DFT results

When a neutral Ru-site vacancy in LaRuSn (space group #12) (36-atom cell) is calculated with r²SCAN, the mean radial displacement of the defect's first coordination shell (positive outward) is -0.013 angstrom and the maximum change in position of a host atom is 0.111 angstrom.
We ran PBEsol on a neutral Cr-site vacancy in 4H-BaCrO3 (40-atom cell) (remark: not the ground state) and found that its mean radial displacement of the defect's first coordination shell (positive outward) is 0.176 angstrom and its maximum change in position of a host atom is 0.463 angstrom.
When a neutral Ni vacancy (next to 9 Ni and 3 Sn) in Ni5Sn (space group R32) (24-atom cell) is calculated with r²SCAN, the mean radial displacement of the defect's first coordination shell (positive outward) is -0.013 angstrom and the maximum change in position of a host atom is 0.146 angstrom.
When a neutral Cd-site vacancy (next to 2 S and 2 Se) in Cd4SSe3 (space group #25) (32-atom cell) is calculated with r²SCAN, the mean radial displacement of the defect's first coordination shell (positive outward) is -0.116 angstrom and the maximum change in position of a host atom is 0.198 angstrom.
When a neutral Sc-site vacancy (site 3 of 3) in Sc5SiS5 (space group #12) (44-atom cell) is calculated with r²SCAN, the mean radial displacement of the defect's first coordination shell (positive outward) is 0.040 angstrom and the maximum change in position of a host atom is 0.144 angstrom.
We ran r²SCAN on a neutral Au-on-Sn antisite defect (site 3 of 3) in AuCu6Sn5 (space group #187) (36-atom cell) and found that its mean radial displacement of the defect's first coordination shell (positive outward) is -0.090 angstrom and its maximum change in position of a host atom is 0.276 angstrom.
We ran r²SCAN on a neutral Al vacancy (site 2 of 6) in Ti4NiAgAl6 (space group Imm2) (24-atom cell) and found that its mean radial displacement of the defect's first coordination shell (positive outward) is -0.001 angstrom and its maximum change in position of a host atom is 0.065 angstrom.
We ran r²SCAN on a neutral Ag-on-In antisite defect in Pd2Au3AgIn3 (space group #189) (27-atom cell) and found that its mean radial displacement of the defect's first coordination shell (positive outward) is -0.027 angstrom and its maximum change in position of a host atom is 0.242 angstrom.
When a neutral Ba-site vacancy (next to 3 N) in Ba6PN2 (space group #2) (36-atom cell) is calculated with r²SCAN, the mean radial displacement of the defect's first coordination shell (positive outward) is 0.436 angstrom and the maximum change in position of a host atom is 0.448 angstrom.
We ran r²SCAN on a neutral Fe-site vacancy in MnFe2Rh9 (space group #123) (48-atom cell) (remark: not the ground state) and found that its mean radial displacement of the defect's first coordination shell (positive outward) is -0.030 angstrom and its maximum change in position of a host atom is 0.040 angstrom.
When a neutral Ru-site vacancy in MoRuIrO6 (space group #156) (36-atom cell) is calculated with r²SCAN, the mean radial displacement of the defect's first coordination shell (positive outward) is 0.144 angstrom and the maximum change in position of a host atom is 0.237 angstrom.
We ran r²SCAN on a neutral Ge-on-Pt antisite defect in Ba2Pt6GaGe (space group #166) (30-atom cell) and found that its mean radial displacement of the defect's first coordination shell (positive outward) is -0.022 angstrom and its maximum change in position of a host atom is 0.188 angstrom.
When a neutral Ga-site vacancy (site 4 of 6) in Ga3PAs2 (space group #156) (36-atom cell) is calculated with r²SCAN, the mean radial displacement of the defect's first coordination shell (positive outward) is -0.246 angstrom and the maximum change in position of a host atom is 0.251 angstrom.
We ran r2SCAN+D3(BJ) on a neutral S-on-Re antisite defect (next to 6 S) in MoReS3Se (space group #8) (24-atom cell) and found that its mean radial displacement of the defect's first coordination shell (positive outward) is 0.055 angstrom and its maximum change in position of a host atom is 0.140 angstrom.
When a neutral Zn-site vacancy (site 1 of 4) in HfZr3Zn8 (space group #156) (36-atom cell) is calculated with r²SCAN, the mean radial displacement of the defect's first coordination shell (positive outward) is -0.042 angstrom and the maximum change in position of a host atom is 0.069 angstrom.
When a neutral O-site vacancy (site 3 of 4) in V3SnO8 (space group #3) (24-atom cell) is calculated with r²SCAN, the mean radial displacement of the defect's first coordination shell (positive outward) is 0.190 angstrom and the maximum change in position of a host atom is 0.230 angstrom.